Simulation summary

Measurements on CdSe (P63mc) find a density of 5.66 g/cm³ (cadmoselite, wurtzite type, X-ray density) and a cohesive energy of 2.46 eV per atom (Born-Haber cycle). According to r2SCAN+rVV10, wurtzite CdSe has a density of 5.59 g/cm3, a ΔE vs. competing phases of -379 meV atom⁻¹ and a cohesive energy of 2.73 eV per atom.
According to DFT (r2SCAN), TaNb5C6 (space group C2/m) has a density of 8.84 g/cm3, a ΔE vs. competing phases of 10 meV atom⁻¹, a cohesive energy of 7.80 eV per atom and a total density of states (TDOS) at E$_{F}$ of 0.33 per eV per atom.